Computed values

[SevenNet-0 (machine-learned potential)] Fe₆Al₃InSi₆ (space group P1): bulk modulus B_0 = 152 GPa
[SevenNet-l3i5 (machine-learned potential)] SrAgBi (space group F4̄3m): bulk modulus B_0 = 42 GPa
[SevenNet-l3i5 (machine-learned potential)] Ba₃La₂Y₂O₉ (space group R3): bulk modulus B_0 = 91 GPa
[DFT (PBEsol)] Sc₄HfN₅ (space group Immm): bulk modulus B_0 = 227 GPa